At the r²SCAN+rVV10 level, a single Au adatom at a densely packed step edge of Al(100) (remark: this method missed its lab check on metal adatoms) shows an adsorption energy at the step's foot, from the free atom (negative if bound) of -4.468 eV.
According to DFT-PBEsol, an isolated Sb adatom at the B-type step (triangular microfacet) on Cu(111) (remark: not checked against measurements) has an adsorption energy at the step's foot, from the free atom (negative if bound) of -4.350 eV.